Calculations on an In atom (bonded to 5 O; 3.56 Å from the defect) at an O vacancy holding two H (charge +2; as one H on metal and a hydroxyl; the missing O was bonded to 3 In and 1 Zn; nearest metals In at 2.1 Å, In at 2.1 Å, In at 2.6 Å, Zn at 2.9 Å and In at 3.2 Å) in amorphous In-Zn oxide (In:Zn = 2:1) with r2SCAN (remark: such values missed their lab check, which had only other elements; a learned potential made the glass) yield a quadrupole coupling constant C_Q of ¹¹⁵In of 257 MHz and an asymmetry parameter of the nuclear quadrupole interaction of 0.88. With HISS, we obtain for the vacancy-carbon pair (V<sub>Al</sub>–C<sub>N</sub>) in 2H-AlN (spin-polarized, total moment 1 μB at charge state +3 and 0 μB at charge state +2) (remark: it has rearranged away from the named sites; the same atoms are lower as another defect; an unsure charge correction; the carrier changes its orbital on the way; such barriers missed their lab check, and real ones can be far lower) a ΔE<sub>b</sub> for h⁺ capture (Marcus), initial charge state +2 of 0.02 eV. Calculations on a nitrogen antisite on the gallium site in α-GaN (Cs-symmetric defect, net charge +3) with PBEsol at r2SCAN's lattice yield a length of the defect's shortest N-N bond of 1.320 Å. With HSE06, we obtain for the magnesium-arsenic pair (Mg<sub>Si</sub>–As<sub>Si</sub>) in 4H-SiC (P6<sub>3</sub>mc) (minimum-energy configuration at every charge state) (remark: not checked against measurements) an algebraically smallest eigenvalue of P<sub>ij</sub>, the elastic dipole tensor, in the -1 charge state with E<sub>F</sub> at the valence-band edge (positive if the crystal expands) of 12.8 eV, an intermediate principal double-force moment of the defect (elastic dipole, positive = expansive), charge -1, Fermi level at the top of the valence band of 13.2 eV and a largest principal value of the elastic dipole tensor in charge state -1 with the Fermi level at the VBM (positive for lattice expansion) of 15.2 eV. With transition-state theory on r2SCAN+rVV10, we obtain for one CO2 molecule in amorphous SiO2 with one OH group to six Si (modelled as Si36O75H6) (at one cell's bottleneck, in a ring of 11 Si and 11 O atoms, centred 1.91 Å from the nearest atom of the undisturbed glass, closest contact O to H 2.18 Å) (remark: not checked against measurements; the glass is a bond-switching model; uncertain by an order of magnitude or more; a real film may be far more permeable) a log10 of that cell's dilute-gas permeability in mol/(m s Pa) at 200 °C of -26.1 and a log10 of that cell's dilute-gas permeability in mol/(m s Pa) at 400 °C of -23.0. Calculations on the band of the antisymmetric deformation of CH3 bonded to N (mixed with the umbrella of CH3 bonded to N; the higher in wavenumber of 2 such; 15 modes per cell) at the reacting site after the step Hf(NMe2)4 → Hf(NMe2)3* + NMe2* on bare Ru(0001) (1.0 nm² cell) with r2SCAN+rVV10 (remark: not checked against measurements; the product may have lower forms) yield an infrared intensity per cell for polarization perpendicular to the surface of 12 km/mol. Calculations on wurtzite ZnO with Ga on 12.5% of the cation sites and compensating vacancies on 6.25% of the cation sites (stress-free, one quasi-random Zn39Ga6O48 cell) with r2SCAN+rVV10 yield a volumetric mass density of 5.556 g/cm³, an effective polar phonon frequency perpendicular to c of 396 1/cm and an effective polar phonon frequency (∥ c) of 360 1/cm. Calculations on c-[C(C)CHCHCHCH]* → CHCHCHCHCC* on Rh(100) with RPBE//rev-vdW-DF2 (remark: not checked against measurements) yield a ΔE<sub>rxn</sub> (species adsorbed separately) of 0.13 eV. With r2SCAN molecular dynamics, we obtain for the recoil ejection of CuF from the surface of initially clean Cu(111) with 6.1 F atoms added per nm² (outward-normal kick to the whole CuF group incl. shared ligands, 9 Cu-Cu and 2 F-Cu bonds to the surface, Cu 1.44 Å below the highest atom, 0.66 nm² cell, 0 K, single trajectory at 5.356 eV recoil) (remark: may be off, as the trajectory didn't conserve energy well) a CuF center-of-mass kinetic energy along the surface normal at 145.53 fs of 1.11 eV, a CuF center-of-mass kinetic energy along the surface normal at 181.49 fs of 0.83 eV and a CuF center-of-mass kinetic energy along the surface normal at 217.45 fs of 0.68 eV. Calculations on an O atom (bonded to 3 In; 2.64 Å from the defect) at interstitial H (charge +1; as a hydroxyl; nearest metals In at 2.5 Å, In at 2.5 Å, In at 2.8 Å, In at 3.0 Å and In at 3.3 Å) in amorphous phase of In-Ga-Zn-O with 4:1:1 cation stoichiometry with r2SCAN (remark: not checked against measurements; a learned potential made the glass; without the cell's charged background, about 0.2 eV higher per unit of positive charge; with the core hole its sign may differ) yield an initial-state chemical shift of the O 1s binding energy from its mean in the defect-free film of -0.54 eV and an initial-state ΔBE(O 1s) vs. the same atom without the defect of 0.12 eV. With optB88-vdW//rev-vdW-DF2, we obtain for the reaction TiCpCl3* → TiCpCl2* + Cl* on Al-terminated γ-TiAl(110) precovered with 6.6 H per nm² (periodic surface cell of 1.37 square nanometres) (remark: the same calculation in rev-vdW-DF2 missed its lab check on clean surfaces' barriers; counts from the reactant's rearranged layer; the top may be too high, as its layer is in a higher form than the reactant's; it binds differently on the clean surface; the clean surface's value is doubtful) a change in apparent activation energy relative to the clean surface, both measured from the gas phase of -0.91 eV. Calculations on the gas-phase protolysis Ni(EtCp)2 + HCOOH → Ni(EtCp)(HCOO) + EtCpH (EtCpH: 1-ethylcyclopentadiene) with PW6B95-D3(BJ)//ωB97X-D3(BJ) (remark: the same calculation in ωB97M-V missed its lab check on transition metals' reaction enthalpies) yield a ΔH<sub>r</sub>(T = 298 K) of 33.5 kJ/mol. Calculations on a copper atom occupying a hafnium lattice site in hafnon (HfSiO<sub>4</sub>) with r2SCAN with HSE06 band edges (remark: less sure for a partly filled d or f shell; an unsure finite-size correction; the host's gap may be too narrow; this method missed its lab check) yield a (2−/3−) thermodynamic transition level above the valence band edge of 5.10 eV and a (2−/3−) thermodynamic transition level below the conduction band edge of 2.14 eV. Calculations on the recoil ejection of W from the surface of initially bare W(110), then modified (added Cl: 4.7 per nm²) (kick along the outward normal to the W atom, which has 10 W-W and 2 W-Cl bonds to the surface and lies 1.83 Å below the highest atom, 0.85 nm² cell at 0 K, one trajectory after a recoil of 13.31 eV) with r2SCAN molecular dynamics yield a F<sub>restoring</sub> on W at t = 15.08 fs of 6.17 eV/Å, a F<sub>restoring</sub> on W at t = 31.74 fs of 5.46 eV/Å, a F<sub>restoring</sub> on W at t = 47.96 fs of 3.23 eV/Å, a F<sub>restoring</sub> on W at t = 70.16 fs of 2.88 eV/Å, a F<sub>restoring</sub> on W at t = 95.94 fs of 2.51 eV/Å and a F<sub>restoring</sub> on W at t = 122.73 fs of 1.84 eV/Å. Calculations on an O atom (neighbours Ga at 1.82 Å (which has 4 O), Ga at 1.94 Å (5 O), In at 2.05 Å (5 O)) in amorphous phase of In-Ga-Zn-O with 1:2:1 cation stoichiometry (defect-free, melt-quenched sample 7) with r2SCAN (remark: not checked against measurements; a learned potential made the glass) yield an initial-state chemical shift of the O 1s binding energy from its mean in the defect-free film of -0.22 eV. Calculations on a surface S atom (bonded to Ge, and to Mo of the adsorbate; 0.1 Å above the adsorbate-free surface's top heavy atom) beside the adsorbed product of the step S-H* + MoO2Cl2 → S-MoO2Cl* + HCl on Ge(100)-(2×1), with one SH and one H on each dimer, and every SH on the same side of the row (coverage 0.78 per nm²) with r2SCAN+rVV10 (remark: the product may have lower forms) yield a sulfur–germanium bond length of 2.30 Å and a S–Mo bond length to the adsorbate of 2.26 Å. With HSE06 on r2SCAN geometries, we obtain for a metal with a share of the trapped electrons at interstitial H (charge -1; with two electrons trapped on metals) in amorphous InGaZnO<sub>4</sub> (a-InGaZnO<sub>4</sub>) (remark: such values missed their lab check; a learned potential made the glass; some sites may ionize in a larger cell; some sites aren't minima in HSE06; most sites include a lasting rearrangement of the glass; most sites are probably less stable than at charge +1) an average magnitude of C_Q(⁶⁷Zn) over 24 such Zn sites of 23.7 MHz, a ⁶⁷Zn C_Q magnitude (min of 24 Zn sites) of 13.1 MHz, a 24-site maximum of the magnitude of C_Q = eQV_zz/h for Zn-67 where the atom in question is Zn of 47.7 MHz, a ⁶⁷Zn C_Q magnitude std. dev. (1σ, 24 Zn sites) of 8.5 MHz and a mean magnitude of the nuclear quadrupole coupling constant C_Q of ⁶⁷Zn over the 20 sites bonded to 3 O of 23.9 MHz. Calculations on a rhodium atom occupying an aluminum lattice site in Ti<sub>2</sub>AlN (P6<sub>3</sub>/mmc) with r2SCAN yield a Bader charge on Rh of -2.21 e, a magnetic moment on the Rh atom of 0 μB, a trace of the relaxation volume tensor of -0.9 Å3, a nearest Rh–Ti separation of 2.83 Å and a nearest Rh–Al separation of 2.87 Å. Calculations on the reaction SiH3Cl* → SiH3* + Cl* on Si-terminated MnP-type RhSi(011) (axes b < a < c) precovered with 4.4 PF3 per nm² (periodic surface cell of 1.58 square nanometres) with rev-vdW-DF2 yield a TS Si···Cl distance (bond cleavage) of 2.46 Å, a ν‡ (magnitude of the imaginary frequency, fixed slab) of 168 1/cm, a transition-state net Bader charge of the adsorbate of -0.17 e and a change in forward activation energy on including zero-point energy of -0.01 eV. With HSE06, we obtain for the hafnium-germanium pair (Hf<sub>Al</sub>–Ge<sub>Al</sub>) in sapphire (Al<sub>2</sub>O<sub>3</sub>) (charge -1, spin 1/2, about C3 symmetry, nucleus: O with 3 Al at 1.81 to 1.91 Å and 1 Ge at 2.01 Å, 2.01 Å from the atom with the most spin, mean of 3 alike) a ¹⁷O A-tensor eigenvalue of smallest magnitude of -34.5 MHz, a ¹⁷O A-tensor eigenvalue of intermediate magnitude of -35.0 MHz, a ¹⁷O principal hyperfine coupling constant (largest in magnitude) of -65.3 MHz and a core correction A<sub>1c</sub> to the ¹⁷O Fermi-contact hyperfine coupling of 7.17 MHz. With ωB97M-V/C-PCM//B3LYP-D4 with no outer waters, we obtain for the reaction [TeO(OH)<sub>2</sub>(H<sub>2</sub>O)] + C<sub>6</sub>H<sub>8</sub>O<sub>7</sub> ⇌ [Te(C<sub>6</sub>H<sub>6</sub>O<sub>7</sub>)(OH)<sub>2</sub>(H<sub>2</sub>O)] + H<sub>2</sub>O in aqueous solution (ligand, in any protonation state: citrate) (remark: not checked against measurements, and ωB97M-V/SMD's mean absolute error on binding constants is 9.3 log units) a common logarithm of the reaction equilibrium constant at 25 °C of 6.4. With LDA on r2SCAN+rVV10 geometries, we obtain for substitutional Al_Hf defect at the (010) 180° domain wall of Pca2_1 HfO<sub>2</sub> (in-register polar layers, tetragonal pattern unchanged, biaxial strain +1% normal to the polar axis, defect charge -1, non-polar parent-cell position (0, 0, 0), 1 defect/53 Å² of wall, oxygen not leaving its cation tetrahedron as the wall moves) (remark: not checked against measurements; may be far too low, as this method favours a form midway through the step) an energy barrier for moving the defect-free domain wall over the same wall area of 0.255 eV. With rev-vdW-DF2//r2SCAN+rVV10, we obtain for the reaction O-H* + SiH(NMe2)3 → O-SiH(NMe2)2* + HNMe2 (first ligand exchange) on hydroxylated wurtzite ZnO (10-10) with terminal OH, bridging OH and H<sub>2</sub>O densities of 3.0, 3.0 and 3.0 nm⁻² respectively (1.34 nm² simulation cell) (remark: r2SCAN+rVV10 missed its lab check on barriers; a higher saddle may lie on the way; a lower path may exist; the by-product is still bonded) an activation energy of the reverse reaction starting from the adsorbed products of 0.21 eV. With LC-ωPBE-D3(BJ)/SMD//B3LYP-D4, we obtain for the HF<sub>2</sub>⁻-induced splitting of the Si–Si linkage in SiHF<sub>2</sub>-SiH<sub>3</sub> (a molecular model of silicon) in water with NH<sub>4</sub>⁺ present (1 M pre-complexed etchant, +3 explicit H2O, associative route) (remark: this method missed its lab check) a free energy of the third intermediate, with the bond cleaved and a new group attached to the centre, with respect to the isolated reactants at 25 °C of 56.9 kJ/mol and a ΔG<sub>PC</sub> relative to isolated reactants (T = 25 °C) of -125.6 kJ/mol.